DFT results

Q: What does r²SCAN on r²SCAN+rVV10 geometries give for an I atom (bonded to Si, and to Al of the surface) of intact adsorbed SiH2I2 on amorphous Al2O3 surface with F at an areal density of 7.2 atoms/nm² (θ = 0.90 nm⁻²) (remark: one small patch, and a learned potential made the glass; the surface is metastable, as it has a lower form)?
A: The Bader charge on I in the ground state is -0.54 e, the net Bader charge of the core-ionized iodine atom, core-hole charge included is 0.12 e and the adsorbate Bader electron gain in the core-hole state (overstates charge transfer) is 0.11.

Task: estimate the r²SCAN on r²SCAN+rVV10 geometries result for an I atom (in I3Si; bonded to Si) of reacted SiI4 (split into I3Si (on Ti) and I (on Ti)) on clean TiN(100) (θ = 0.86 nm⁻²) (remark: other products may be lower; a charge-transfer final state, so the main line may lie higher).
Answer: net Bader charge of the core-ionized iodine atom, core-hole charge included 0.02 e and adsorbate Bader electron gain in the core-hole state (overstates charge transfer) 0.72

Q: What does r²SCAN on r²SCAN+rVV10 geometries give for an I atom (bonded to Co and Si of the surface) of reacted HfI4 (split into HfI3 (on Co and Si) and I (on Co and Si)) on bare CoSi2(111), ending in a Si-Co-Si trilayer (coverage 0.91 per nm²) (remark: other products may be lower)?
A: The Bader charge on I in the ground state is -0.30 e, the net Bader charge of the core-ionized iodine atom, core-hole charge included is 0.06 e and the adsorbate Bader electron gain in the core-hole state (overstates charge transfer) is 0.71.